According to r2SCAN+D3(BJ)-ATM, Cu substituting for Au in Au3Ag7Zn (P3) (1 in 9) (remark: doubtful: it includes the strain energy of another functional's geometry) has a substitution energy E<sub>sub</sub> of 0.5 eV.